Calculated properties

| Formula | Space group | Theory | E_f [eV atom⁻¹] |
|---|---|---|---|
| rhombohedral KLi2Cu3P2 | R-3m, No. 166 | r²SCAN | -0.44 |
| orthorhombic RbAuC4 | Fmmm, No. 69 | r2SCAN+rVV10 | -0.11 |
| tetragonal Ba2Nb2O5 | P4/mmm, No. 123 | r²SCAN | -2.79 |
| tetragonal Mg2MnRh5B2 | P4/mbm, No. 127 | r²SCAN | -0.59 |
| orthorhombic ordered Rb0.5Na0.5CuBr2 | I222, No. 23 | r²SCAN | -1.10 |
| cubic IrSbTe | P2_13, No. 198 | optB86b-vdW | -0.38 |
| tetragonal NaHgI | P4/nmm, No. 129 | r2SCAN+rVV10 | -0.88 |
| orthorhombic Cs3CuGe4 | Cmcm, No. 63 | r²SCAN | -0.17 |
| cubic Ba2CoTeO6 | Fm-3m, No. 225 | r2SCAN+U | -2.22 |
| monoclinic Na2TiSi2O7·2H2O | C2, No. 5 | r²SCAN | -2.27 |
| Cd2SBr2 | I-4m2 | HSE06+D3 | -0.85 |
| hexagonal BaIn2P2 | P6_3/mmc, No. 194 | r²SCAN | -0.77 |